Computed values

formula  symmetry  functional  result
praseodymium silicide PrSi  Pnma  r²SCAN  relative increase in electrical resistivity with temperature at 300 K 0.37 % per K; volume resistivity at 77 K 7.2 μΩ·cm; ρ_wire (8 nm, 300 K, best of three axes) 37 μΩ·cm; current-weighted carrier mean free path ℓ (300 K) 4.5 nm; Drude scattering time τ at 300 K 10 fs; electronic thermal conductivity from the Wiedemann–Franz law at 300 K 15 W m-1 K-1
calcium copper oxide CaCuO₂  Cmmm  r²SCAN  root-mean-square displacement of Ca along one axis at 0 K 0.048 Å; root-mean-square displacement of Cu along one axis at 0 K 0.040 Å; root-mean-square displacement of O along one axis at 0 K 0.059 Å